Simulation summary

Q: What does HSE12 give for the (110) surface of D03 Ta3W [Fm-3m] (4.6 Å film)?
A: The vacuum work function is 4.67 eV.

Task: estimate the DFT-r2SCAN result for Ru3Co3TiTa [Pm].
Answer: D(E) averaged from about 0.4 eV below to about 0.4 eV above EF 1.151 states/eV per atom and energy of mixing ΔE_mix (reference states: TaTiCo6 and TaTiRu6, both in space group Pmm2) 75.67 meV atom⁻¹

Task: estimate the PBEsol+DMFT result for a BiMnCuSe3(100) slab [P2_1/m] (film thickness 15.1 Å) (remark: not the ground state).
Answer: long-time d-shell moment in the paramagnet (maximum over sites) 4.788 μB and max. instantaneous d moment 4.811 μB

Q: What does DFT-r2SCAN give for a (10-10) film of Y3CuAl5 (about 12 Å thick (on the ordered crystal's own axes), with Lu for the outermost Y)?
A: The vacuum work function is 3.61 eV.

Q: What does DFT-r2SCAN give for MoCu7Au8 [I4/mmm] (middle dopant–dopant configuration)?
A: The a-axis length is 9.089 Å, the c-axis lattice parameter is 11.53 Å and the minimum Mo–Mo separation is 2.314 Å.

Q: What does optB88-vdW give for Se_Te in VSiTe [P4/nmm] (substitution level 1/8) (remark: doubtful: it includes the strain energy of another functional's geometry)?
A: The ΔE_sub is -0.58 eV.

Q: What does r²SCAN+D3(BJ)-ATM give for Vac_O^0 (site 2 of 6) in Cd3B2O6 [P-1] (44-atom supercell, elemental reference states) (remark: doubtful: it includes the strain energy of another functional's geometry)?
A: The E_form is 5.10 eV.

Task: estimate the r²SCAN+D4 result for Sb6SSe3Te5 [Cm].
Answer: ΔHf -0.18 eV atom⁻¹

Task: estimate the DFT-PBEsol result for Au3LiNa2C6 [R32].
Answer: ΔHf 0.34 eV atom⁻¹

Q: What does DFT (LDA) give for O_S in CoAsS [Pmn2_1] (substitution level 1/8) (remark: doubtful: it includes the strain energy of another functional's geometry)?
A: The ΔE_sub is 0.10 eV.

Q: What does DFT-HSE06 give for a Zn5Pd4Zr(110) slab [P4/mmm] (film thickness 8.7 Å) (remark: doubtful: it includes the strain energy of another functional's geometry)?
A: The E_surf is 1.32 J/m2.

Q: What does PET-MAD-S 1.6 (machine-learned potential) give for Zn3SSe2 [Cc]?
A: The ΔHf is -0.92 eV atom⁻¹.

Task: estimate the rVV10 result for a sheet of CdBr2 [R-3m] (4-layer stack).
Answer: effective mass of electrons 0.26 m_e

Q: What does DFT-PBEsol give for AuBaO2 [R-3m]?
A: The K0 is 49 GPa.

Task: estimate the DFT-PBEsol result for the (11-20) surface of Ta2NbWC2 [P3m1] (4.6 Å film).
Answer: E_surf 3.62 J/m2

Task: estimate the DFT-HSE06 result for a Mo8NbTa2(100) slab [C2/m] (film thickness 7.8 Å).
Answer: D(E) averaged from about 0.2 eV below to about 0.2 eV above EF 0.850 states/eV per atom

Task: estimate the r²SCAN+SOC result for an AlPt6Mg5(001) slab [Immm] (film thickness 12.4 Å).
Answer: D(E) averaged from about 0.2 eV below to about 0.2 eV above EF 0.405 states/eV per atom

Q: What does DFT-r2SCAN give for ZnNiAs [P4/nmm]?
A: The a-axis length is 3.943 Å and the c-axis lattice parameter is 5.528 Å.

Q: What does vdW-DF3-opt1 give for a La3Sb(311) slab [Pm-3m] (film thickness 8.9 Å)?
A: The D(E) averaged from about 0.2 eV below to about 0.2 eV above EF is 1.361 states/eV per atom.

Task: estimate the HSE12s result for Cs3TaO4 [I-42m].
Answer: computed electronic band gap 4.66 eV

Q: What does optB88-vdW give for PdBaP [P-6m2]?
A: The computed electronic band gap is 0.00 eV.

Task: estimate the OFR2 result for Vac_In^0 in BiIn2Te [R-3m] (28-atom supercell, elemental reference states) (remark: doubtful: it includes the strain energy of another functional's geometry).
Answer: E_form 1.03 eV

Q: What does optB86b-vdW+SOC give for a NiCrSrP2(100) slab [I-4m2] (film thickness 3.8 Å)?
A: The D(E) averaged from about 0.2 eV below to about 0.2 eV above EF is 0.503 states/eV per atom, the max. atomic spin moment ms is 2.276 μB and the maximum on-site orbital magnetic moment (absolute value) is 0.021 μB.

Q: What does DFT-PBEsol give for Al_Cu^0 (next to 5 Al and 3 Ni) in Al7Cu2NiPt2 [Cm] (36-atom supercell, elemental reference states)?
A: The E_form is 0.28 eV.

Q: What does DFT-HSE06 give for Ga_Zn in CrZnLa2O6 [R-3] (substitution level 1/4) (remark: doubtful)?
A: The computed widest band gap in the vicinity of the Fermi level is 1.546 eV.

Task: estimate the DFT-HSE06 result for Pd5V [Cmmm].
Answer: computed electronic band gap 0.00 eV

Task: estimate the DFT-r2SCAN result for Mg_Cu in Cu2GeS2Se [Imm2] (substitution level 1/10).
Answer: a-axis length 3.944 Å, b lattice parameter 11.29 Å, c-axis lattice parameter 5.337 Å, mean dopant-site bond length (CN = 4) 2.480 Å and relative change in mean atomic volume 2.429 %

Task: estimate the BEEF-vdW result for the (11-20) surface of CaNiO3 [R-3c] (8.0 Å film) (remark: doubtful: it includes the strain energy of another functional's geometry).
Answer: E_surf 0.89 J/m2

Q: What does SevenNet-0+D3(BJ) (machine-learned potential) give for Bi2TeSe2 [Cm]?
A: The ΔHf is -0.37 eV atom⁻¹.
As measured, Bi2TeSe2 (R-3m) has a formation enthalpy of -128 kJ/mol.

Task: estimate the r²SCAN+D3(BJ) result for Vac_Sn^0 (site 2 of 2) in ordered Cd1.5Zn0.5SnO4 [Pm] (28-atom simulation cell).
Answer: net spin magnetisation per cell 4 μB and max. atomic spin moment ms 0.834 μB

Q: What does PET-MAD-S 1.6 (machine-learned potential) give for Ge substituting for Si in Sc2Rh5B2Si [P4/mbm] (1 in 4)?
A: The ΔE_sub is 0.47 eV.

Q: What does PBEsol+DMFT give for PtPd2CoSe6 [R-3]?
A: The computed electronic band gap is 0.00 eV.